With r²SCAN+U, we obtain for Ni₃Cr₄NbO₁₂ (P1) (remark: the magnetic order is undecided) an energy advantage of parallel spin alignment over the best alternative arrangement of -36 meV per magnetic atom.
Calculations on Sr5ZnSb4 (R3) (no spin) with DFT (r2SCAN) yield an atomic volume of 33 A^3/atom.
Calculations on VGe (P2₁3) with DFT (r2SCAN) yield a calculated band gap of 0.0 eV.
With DFT (r2SCAN), we obtain for V₃Mn₂Fe (P3̄m1) an atomic volume of 13 A^3/atom.
With DFT (r2SCAN), we obtain for Mn₂CoGa (P4₂/mnm) a mass density of 7.58 g/cm³, a signed distance to the hull of all other phases (positive above) of 80 meV atom⁻¹, an atomization energy per atom of 3.70 eV per atom and an electronic density of states at the Fermi level N(EF) of 0.41 per eV per atom.
Calculations on VWB₂ (I4₁md) with DFT (r2SCAN) yield a K0 of 327 GPa.
Calculations on SrSnSe₂(210) (P4/mmm) with r²SCAN+rVV10 yield a surface energy σ of 0.5 J m⁻².
With DFT (r2SCAN), we obtain for P₂SeS₄ (C2) a net magnetization of 0.0 μ_B/atom.